{"formula": "PtAgRu6", "sg": "P2/m", "xc": "r2SCAN", "bulk modulus B [GPa]": 272}
{"formula": "tetragonal SrCaTi2O6", "sg": "P4/mmm", "case": "in the SrCaHf2O6 lattice", "xc": "r2SCAN", "average distance from each atom to its closest neighbor [angstrom]": 2.202, "⟨d⟩ from the Ti site to its 6 NNs [angstrom]": 2.044}
{"formula": "cubic NaLaRuH6", "sg": "F-43m", "xc": "SevenNet-0 (machine-learned potential)", "Hill shear modulus [GPa]": 18.36, "VRH Young's modulus [GPa]": 48.67, "C11 [GPa]": 68.88, "C12 [GPa]": 35.16, "C44 [GPa]": 19.44, "Hill-averaged Poisson ratio": 0.325}
{"formula": "hexagonal ReMoP2", "sg": "P63/mmc", "xc": "PET-OMat-S (machine-learned potential)", "Hill shear modulus [GPa]": 116.7, "VRH Young's modulus [GPa]": 299.3, "C11 [GPa]": 304.7, "C12 [GPa]": 165.9, "C13 [GPa]": 174.0, "C33 [GPa]": 472.2}
{"formula": "hexagonal Hf2CuCo3", "sg": "P63/mmc", "xc": "HSE06", "calculated bandgap energy [eV]": 0.00}
{"formula": "Ni2PtCu4Al3", "sg": "P3m1", "xc": "PBEsol", "V/N [Å³ per atom]": 13.7}
{"formula": "orthorhombic AuGe4", "sg": "Ccce", "xc": "HSE06", "remark": "doubtful: the k-mesh, or the interpolation on it, may be too coarse", "DOS within ~0.2 eV of E_F [states/eV per atom]": 0.362}
{"formula": "NiAgPd2Sn2", "sg": "P3m1", "xc": "HSE06", "DOS within ~0.2 eV of E_F [states/eV per atom]": 0.244}
{"formula": "orthorhombic Cs3AuGe4", "sg": "Pmmn", "case": "under uniaxial strain of -0.5% in the [010] direction", "xc": "LDA", "CBM effective mass [mₑ]": 0.72}
{"formula": "triclinic C2H8ClNOSi", "sg": "P-1", "xc": "G0W0+BSE", "exciton binding energy (lowest direct state) [eV]": 2.559, "excitation energy of the lowest-lying bright excitonic state [eV]": 5.458, "refractive index at λ = 589 nm from the Bethe–Salpeter equation": 1.599}
{"formula": "NiAs-type MgTe", "xc": "r2SCAN+D3(BJ)", "total energy with respect to the P-3m1 structure [meV atom⁻¹]": -46.50}
{"formula": "orthorhombic Cr3C2", "sg": "Cmcm", "xc": "HISS", "DOS within ~0.2 eV of E_F [states/eV per atom]": 0.347}
{"formula": "FeCo4Pd8", "sg": "C2/m", "case": "at 8 GPa", "xc": "HSE06", "magnetization M [μB/atom]": 1.12}
{"formula": "monoclinic C12H12S4", "sg": "P21/c", "xc": "SCAN", "orientationally averaged effective hole mass (harmonic average) [mₑ]": 0.868}
{"formula": "rhombohedral Sr2TeBr2", "sg": "R-3m", "xc": "r2SCAN+rVV10", "CBM effective mass [mₑ]": 0.58}
{"formula": "rhombohedral Pb3CdSe2Te2", "sg": "R-3m", "case": "ε_biax = +1.5% in the (11-20) plane", "xc": "r2SCAN", "CBM effective mass [mₑ]": 0.17}